DFT results

Within PBE, θ-Al2Cu(101) (7.5 Å film) is found to have a workfunction of 4.43 eV.